Simulation summary

| crystal | system | theory | shortest Pd-Pd distance in the cluster [Å] | nearest-neighbour distance to surface Cu [Å] | qB(cluster) [e] | ms of the cluster (Hirshfeld, net) [μ_B] | E_adh, frozen free-cluster reference (positive = bound) [eV] |
|---|---|---|---|---|---|---|---|
| a 5-atom Pd cluster on Cu(100) | lowest flat-lying form | r2SCAN+rVV10 | 2.65 | 2.46 | -1.08 | 0.0 | 13.95 |